Simulation summary

Q: What does DFT (LDA) give for Ge3Si [No. 12]?
A: The theoretical widest gap near the Fermi level is 0.449 eV and the theoretical gap between filled and empty levels is 0.449 eV.